Calculated properties

r²SCAN gives Au4 La2 Sn1 Zn1 (P-3m1) a hyperbolic window width of 0.00 eV and an interband ε_2 averaged over 800–2500 nm of 32.
r2SCAN+rVV10 gives As2 La3 Se1 (Immm) a hyperbolic window width of 0.00 eV and an interband ε_2 averaged over 800–2500 nm of 0.19.
r²SCAN predicts that Cu3 Si1 Y2 (Fmmm) has a hyperbolic window width of 0.00 eV and an interband ε_2 averaged over 800–2500 nm of 42.
r2SCAN+rVV10 gives Y3SiTe2 (C2/c) a hyperbolic window width of 0.00 eV and an interband ε_2 averaged over 800–2500 nm of 3.9.
r²SCAN gives Ca2 Ge1 Rh1 (Amm2) a hyperbolic window width of 0.45 eV and an interband ε_2 averaged over 800–2500 nm of 17.
r²SCAN gives Ba2 Pd4 Sn3 Zn1 (P-4m2) a hyperbolic window width of 0.00 eV and an interband ε_2 averaged over 800–2500 nm of 35.
r²SCAN gives In1 Pt3 Sr2 Zn4 (P-4m2) a hyperbolic window width of 0.00 eV and an interband ε_2 averaged over 800–2500 nm of 41.
r²SCAN gives Ce1 Si5 (Immm) a hyperbolic window width of 0.00 eV and an interband ε_2 averaged over 800–2500 nm of 51.